Task: estimate the phonons at Γ and the response to a field (r2SCAN+rVV10) result for CsGa5Te8 (I-4m2) (temperature: 600, bands: hse06, carriers: holes, doping: 19).
Answer: static permittivity, as AMSET was given it 12.1 and polar phonon's effective energy 16 meV

Q: What does r2SCAN give for KNbO<sub>2</sub> (No. 194) (temperature: 300)?
A: The lattice thermal conductivity along c at 300 K by the Boltzmann equation in r2SCAN is 10.09 W/(m K).

Task: estimate the r2SCAN result for hollandite titania.
Answer: formation energy -3.26 eV per atom
In experiments on TiO2 (rutile, P42/mnm), the formation enthalpy is -912 kJ/mol, or -3.15 eV/atom (298 K).

Task: estimate the r2SCAN+U result for CsCuO (No. 139) (temperature: 300).
Answer: lattice thermal conductivity in its best direction at 300 K by the Boltzmann equation in r2SCAN+U 1.35 W/(m K), mean lattice thermal conductivity with one isotope of each element at 300 K by the Boltzmann equation in r2SCAN+U 1.26 W/(m K), share of the heat-carrying phonons' scattering that is by four-phonon collisions at 300 K by the Boltzmann equation in r2SCAN+U 12.0 %, free path beyond which half of the heat is carried at 300 K by the Boltzmann equation in r2SCAN+U 13.8 nm, lattice thermal conductivity along a at 300 K by the Boltzmann equation in r2SCAN+U 1.21 W/(m K) and lattice thermal conductivity along b at 300 K by the Boltzmann equation in r2SCAN+U 1.21 W/(m K)

Task: estimate the r2SCAN+U result for Ca4CrTiV2O12 (P-1).
Answer: volume 10.8 Å³ per atom

Task: estimate the r2SCAN+rVV10 result for GST124 (No. 12).
Answer: shear modulus 22 GPa and Young's modulus 53 GPa

Task: estimate the G0W0 with spin-orbit coupling result for LuB<sub>3</sub>O<sub>6</sub> (No. 161).
Answer: theoretical band gap 8.01 eV

Task: estimate the r2SCAN result for HfReB<sub>4</sub> (No. 55).
Answer: magnetic moment 0.00 μB per atom

Task: estimate the r2SCAN+rVV10 result for cubic arsenic(III) oxide.
Answer: formation energy -1.29 eV per atom
Experimentally, it has a formation enthalpy of -313.94 kcal/mol (octahedral crystals, 298 K).

Task: estimate the Boltzmann equation in r2SCAN+U result for Cu<sub>2</sub>MoO<sub>4</sub> (No. 148) (temperature: 300).
Answer: mean width of the phonons, as a share of their frequency, in r2SCAN+U at 300 K 22.2 %

Q: What does PBEsol give for NaSc2Te4 (P2/m)?
A: The phonon-limited resistivity at 300 K is 55.7 μΩ cm.

Task: estimate the r2SCAN result for Ni<sub>4</sub>InO<sub>8</sub> (No. 166).
Answer: density 5.48 g/cm³, cohesive energy 4.49 eV/atom and states at Fermi level 0.12 per eV per atom

Q: What does r2SCAN give for NaLiSi<sub>2</sub> (No. 15)?
A: The bulk modulus is 25 GPa.

Task: estimate the r2SCAN result for Sr<sub>2</sub>CaHf<sub>2</sub>Ta<sub>2</sub>O<sub>12</sub> (No. 1).
Answer: magnetic moment 0.00 μB per atom

Task: estimate the r2SCAN result for half-Heusler ZrCoSb (No. 216).
Answer: density 8.09 g/cm³, energy above competing phases -222 meV/atom and cohesive energy 5.09 eV/atom

Task: estimate the r2SCAN result for Ti<sub>5</sub>O<sub>9</sub> (No. 12).
Answer: shear modulus 83 GPa and Young's modulus 214 GPa

Q: What does time-dependent r2SCAN give for W4Re3Ir (Im-3m)?
A: The main peak of electron energy loss by TDDFT is 27.2 eV.

Q: What does r2SCAN give for Ag<sub>4</sub>Cd<sub>4</sub>Ga<sub>3</sub>AlTe<sub>6</sub>Se<sub>6</sub> (No. 3)?
A: The bulk modulus is 48 GPa.

Q: What does Boltzmann equation in PET-MAD, on a structure that the potential relaxed and DFT didn't give for MgGa<sub>3</sub>ON<sub>3</sub> (No. 186) (temperature: 300)?
A: The share of the lattice thermal conductivity that is tunnelling between modes at 300 K by the Boltzmann equation in a learned potential is 0.62 %, the share of the heat-carrying phonons' scattering that is by four-phonon collisions at 300 K by the Boltzmann equation in a learned potential is 3.6 %, the free path beyond which half of the heat is carried at 300 K by the Boltzmann equation in a learned potential is 204.4 nm, the lattice thermal conductivity along a at 300 K by the Boltzmann equation in a learned potential is 32.49 W/(m K), the lattice thermal conductivity along b at 300 K by the Boltzmann equation in a learned potential is 32.49 W/(m K) and the lattice thermal conductivity along c at 300 K by the Boltzmann equation in a learned potential is 52.13 W/(m K).

Task: estimate the r2SCAN+rVV10 result for Cs3AsTe3 (P21/c).
Answer: formation energy -0.93 eV per atom

Q: What does HSE06 give for AgTe (Pbca)?
A: The theoretical least direct gap is 1.26 eV.
When AgTe (orthorhombic, Pnma) is measured, the band gap is 0.73 eV.

Task: estimate the r2SCAN result for Ba<sub>3</sub>LaLu<sub>2</sub>ScO<sub>9</sub> (No. 107).
Answer: volume 16.5 Å³ per atom

Q: What does r2SCAN+U give for NiAs<sub>2</sub>O<sub>6</sub> (No. 162)?
A: The strongest infrared line is 556 cm⁻¹, the strength of the strongest infrared line is 2814 km/mol per formula unit, the strength per volume of all the infrared lines is 68.28 km/mol per Å³, the share of the strongest infrared line in the strength of all is 47 % and the highest vibration at Γ, without the longitudinal shift is 751 cm⁻¹.

Q: What does r2SCAN give for Pd2ZrIn (Fm-3m)?
A: The volume is 17.8 Å³ per atom.